WGe2 (tungsten digermanide) in I4/mmm, #139, +2% biaxial strain in the (001) plane; r²SCAN (remark: without LO-TO splitting); highest-frequency Γ mode without LO–TO splitting: 271 cm^-1
LaCuTe in P-6m2, #187; HSE12 (remark: without LO-TO splitting); highest-frequency Γ mode without LO–TO splitting: 197 cm^-1